Nitrogen replacing oxygen (N_O) in alpha-Al2O3 (uncharged, 1 unpaired spin per defect, 1×10^20 defects per cm³, mean over directions) was studied in PBEsol (partly with r2SCAN force constants) + T-matrix and Boltzmann transport (remark: the same calculation in r2SCAN missed its lab check; leaves out scattering by the defect's spin or reorientation), where its loss of lattice thermal conductivity (LTC) at 300 K equals 3.1 % and its defect contribution to the thermal resistivity at 300 K equals 0.89 m K/kW.
Tungsten replacing hafnium (W_Hf) in monoclinic HfO2 (space group P21/c) (defects of charge +2 at 1×10²⁰ cm⁻³, no scattering by free electrons or holes, mean over crystal directions) was studied in r2SCAN + T-matrix and Boltzmann transport (remark: this method missed its lab check on dopants that give free carriers; the defect's scattering is probably a little low; the change in the bonds probably reaches beyond the atoms calculated; the host's anharmonic force constants fit less well than usual), where its loss of lattice thermal conductivity (LTC) at 300 K equals 7.8 % and its defect contribution to the thermal resistivity at 300 K equals 6.5 m K/kW.
Interstitial H in 4H-SiC (space group P63mc) (4H polytype, charge +1, no free-carrier scattering, 1e20 defects/cm³, averaged over directions) was studied in PBEsol (partly with r2SCAN force constants) + T-matrix and Boltzmann transport (remark: the same calculation in r2SCAN missed its lab check on dopants that give free carriers; the defect's scattering is probably a little low; rough, as an atom is too loosely held to be harmonic; rough, as it relaxed to another structure than r2SCAN's; that move may be an artifact of one k-point; rough, as its distortion may be an artifact of one k-point), where its loss of lattice thermal conductivity (LTC) at 300 K equals 31 % and its defect contribution to the thermal resistivity at 300 K equals 1.1 m K/kW.
A vacancy on Al's site in wurtzite AlN (space group P63mc) (charge -3, no free-carrier scattering, 1e20 defects/cm³, averaged over directions) was studied in r2SCAN + T-matrix and Boltzmann transport (remark: this method missed its lab check on dopants that give free carriers; the defect's scattering is probably a little low; a lower structure may have been missed; this charge state may not be the stable one), where its loss of lattice thermal conductivity (LTC) at 300 K equals 60 % and its defect contribution to the thermal resistivity at 300 K equals 4.3 m K/kW.
A vacancy on Mg's site in MgO (space group Fm-3m) (charge -2, no free-carrier scattering, 1e20 defects/cm³) was studied in HSE06 (partly with r2SCAN force constants) + T-matrix and Boltzmann transport (remark: the same calculation in r2SCAN missed its lab check on dopants that give free carriers; the defect's scattering is probably a little low; the change in the bonds probably reaches beyond the atoms calculated; a lower structure may have been missed; this charge state may not be the stable one), where its loss of lattice thermal conductivity (LTC) at 300 K equals 22 % and its defect contribution to the thermal resistivity at 300 K equals 5.1 m K/kW.
Within r2SCAN + T-matrix and Boltzmann transport, antimony replacing tin (Sb_Sn) in cassiterite (SnO2) (defects of charge +1 at 1×10²⁰ cm⁻³, no scattering by free electrons or holes, mean over crystal directions) (remark: this method missed its lab check on dopants that give free carriers; the defect's scattering is probably a little low) is found to have a loss of lattice thermal conductivity (LTC) at 300 K of 4.0 % and a defect contribution to the thermal resistivity at 300 K of 0.88 m K/kW.
V_O in β-Ga2O3 (space group C2/m) (fourfold-coordinated O site, +2 charge state, free-carrier scattering neglected, defect concentration 1×10²⁰ cm⁻³, directionally averaged) was studied in HSE06 (partly with r2SCAN force constants) + T-matrix and Boltzmann transport (remark: the same calculation in r2SCAN missed its lab check on dopants that give free carriers; the defect's scattering is probably a little low; probably a little high, from the phonon mesh; a lower structure may have been missed; this charge state may not be the stable one), where its loss of lattice thermal conductivity (LTC) at 300 K equals 17 % and its defect contribution to the thermal resistivity at 300 K equals 12 m K/kW.
A substitutional silicon impurity (Si_Ge) in α-Ge (charge state 0, 1×10²⁰ defects per cm³) was studied in PBEsol (partly with r2SCAN force constants) + T-matrix and Boltzmann transport (remark: the same calculation in r2SCAN missed its lab check; the host's gap nearly or wholly closes in this functional), where its loss of lattice thermal conductivity (LTC) at 300 K equals 9.7 % and its defect contribution to the thermal resistivity at 300 K equals 2.2 m K/kW.
Arsenic replacing gallium (As_Ga) in alpha-GaN (defects of charge +2 at 1×10²⁰ cm⁻³, no scattering by free electrons or holes, mean over crystal directions) was studied in r2SCAN + T-matrix and Boltzmann transport (remark: this method missed its lab check on dopants that give free carriers; the defect's scattering is probably a little low), where its loss of lattice thermal conductivity (LTC) at 300 K equals 26 % and its defect contribution to the thermal resistivity at 300 K equals 1.5 m K/kW.
Within PBEsol (partly with r2SCAN force constants) + T-matrix and Boltzmann transport, As on In's site in ZnInGaO4 (space group R3m) (ordered model, neutral, 1e20 defects/cm³, averaged over directions) (remark: the same calculation in r2SCAN missed its lab check; the real, disordered material conducts heat much less well; probably a little high, from the phonon mesh) is found to have a loss of lattice thermal conductivity (LTC) at 300 K of 17 % and a defect contribution to the thermal resistivity at 300 K of 9.0 m K/kW.
Within r2SCAN + T-matrix and Boltzmann transport, nitrogen replacing oxygen (N_O) in wurtzite ZnO (defects of charge -1 at 1×10²⁰ cm⁻³, no scattering by free electrons or holes, mean over crystal directions) (remark: this method missed its lab check on dopants that give free carriers; the defect's scattering is probably a little low) is found to have a loss of lattice thermal conductivity (LTC) at 300 K of 5.7 % and a defect contribution to the thermal resistivity at 300 K of 1.3 m K/kW.
Within r2SCAN + T-matrix and Boltzmann transport, interstitial Fe in bixbyite In2O3 (space group Ia-3) (charge +3, 5 unpaired electrons, no free-carrier scattering, 1e20 defects/cm³) (remark: this method missed its lab check on dopants that give free carriers; the defect's scattering is probably a little low; leaves out scattering by the defect's spin or reorientation) is found to have a loss of lattice thermal conductivity (LTC) at 300 K of 50 % and a defect contribution to the thermal resistivity at 300 K of 76 m K/kW.